Calculated properties

SiCO₄, thin (010)-oriented layer, thickness: approx. 8 Å, indexing: ordered cell
functional: rVV10
E_vac − E_CBM: 3.1 eV

ordered Ge₀.₅SiSn₀.₅C(11-20) surface (space group P3m1), 7.0 Å slab
functional: GGA-PBE
E_vac − E_CBM: 4.2 eV

ZrSnS₄ (space group P2/m), 2D form, number of layers: 2
functional: PBE+D3(BJ)
E_vac − E_CBM: 6.3 eV

Al₂AsBi(11-20) surface (space group R3m), 8.5 Å slab
functional: PBE+D3(BJ)
E_vac − E_CBM: 4.0 eV